Calculations on NaAg4Br5 in I4/mmm (+1.6% (001) biaxial strain) with HSE06 (remark: without LO-TO splitting) yield a top zone-centre optical mode of 162 cm⁻¹.